Simulation summary

When cobalt beryllium boride (CoBeB3) in Pmn21 (spin-orbit: if heavy) is calculated with linear response in r²SCAN, the electron-phonon coupling λ in r2SCAN, with any correction for spin-orbit coupling is 1.14.
We ran linear response in r²SCAN on Cu3SiH in Pm-3m (spin-orbit: if heavy) and found that its electron-phonon coupling λ in r2SCAN, with any correction for spin-orbit coupling is 0.57.
When scandium titanium nitride (ScTi4N4) in I4/m (spin-orbit: if heavy) is calculated with linear response in r²SCAN, the electron-phonon coupling λ in r2SCAN, with any correction for spin-orbit coupling is 0.38.
When intermetallic TiNbAl2 in P4/mmm (spin-orbit: if heavy) is calculated with linear response in r²SCAN, the electron-phonon coupling λ in r2SCAN, with any correction for spin-orbit coupling is 0.50.
We ran linear response in r²SCAN on gallium aluminum boride (GaAl4B6) in R-3m (spin-orbit: if heavy) and found that its electron-phonon coupling λ in r2SCAN, with any correction for spin-orbit coupling is 0.73.
We ran linear response in r²SCAN on intermetallic Nb4ZnGa9 in Cmmm (spin-orbit: if heavy) and found that its electron-phonon coupling λ in r2SCAN, with any correction for spin-orbit coupling is 0.59.
When titanium vanadium carbide (TiVC2) in I41/amd (spin-orbit: if heavy) is calculated with linear response in r²SCAN, the electron-phonon coupling λ in r2SCAN, with any correction for spin-orbit coupling is 0.56.
When scandium zirconium carbide (Sc2ZrC4) in P4/mmm (spin-orbit: if heavy) is calculated with linear response in r²SCAN, the electron-phonon coupling λ in r2SCAN, with any correction for spin-orbit coupling is 0.41.
When lithium magnesium cobalt boride (LiMgCoB6) in Pmma (spin-orbit: if heavy) is calculated with linear response in r²SCAN, the electron-phonon coupling λ in r2SCAN, with any correction for spin-orbit coupling is 0.44.
We ran linear response in r²SCAN on intermetallic BaMgBe4 in P6/mmm (spin-orbit: if heavy) and found that its electron-phonon coupling λ in r2SCAN, with any correction for spin-orbit coupling is 0.57.
We ran linear response in r²SCAN on intermetallic CaTi2NbIn2 in P4/mmm (spin-orbit: if heavy) and found that its electron-phonon coupling λ in r2SCAN, with any correction for spin-orbit coupling is 0.55.
We ran linear response in r²SCAN on ScNb2MoC3H in R3m (spin-orbit: if heavy) and found that its electron-phonon coupling λ in r2SCAN, with any correction for spin-orbit coupling is 0.86.
We ran linear response in r²SCAN on intermetallic TiNb4BeZn2 in I4/mcm (spin-orbit: if heavy) and found that its electron-phonon coupling λ in r2SCAN, with any correction for spin-orbit coupling is 0.68.
We ran linear response in r²SCAN on titanium vanadium oxide (TiV3O) in P4/mmm (spin-orbit: if heavy) and found that its electron-phonon coupling λ in r2SCAN, with any correction for spin-orbit coupling is 0.48.
We ran linear response in r²SCAN on CuBe in R-3m (spin-orbit: if heavy) and found that its electron-phonon coupling λ in r2SCAN, with any correction for spin-orbit coupling is 0.40.
We ran linear response in r²SCAN on calcium molybdenum carbide (Ca2Mo2C3) in C2/m (spin-orbit: if heavy) and found that its electron-phonon coupling λ in r2SCAN, with any correction for spin-orbit coupling is 0.42.
When zirconium niobium carbide (Zr2NbC3) in P63/mmc (spin-orbit: if heavy) is calculated with linear response in r²SCAN, the electron-phonon coupling λ in r2SCAN, with any correction for spin-orbit coupling is 1.12.
We ran linear response in r²SCAN on Y3CS in C2/m (spin-orbit: if heavy) and found that its electron-phonon coupling λ in r2SCAN, with any correction for spin-orbit coupling is 0.24.
When intermetallic Ti2V7Ag3Cd4 in P4/mmm (spin-orbit: if heavy) is calculated with linear response in r²SCAN, the electron-phonon coupling λ in r2SCAN, with any correction for spin-orbit coupling is 1.66.
We ran linear response in r²SCAN on ScAsS in P3m1 (spin-orbit: if heavy) and found that its electron-phonon coupling λ in r2SCAN, with any correction for spin-orbit coupling is 0.44.